Q: What does DFT-r2SCAN give for the (1 3 1) VTiB3 surface in Cmcm?
A: The surface energy is 3.26 J/m2.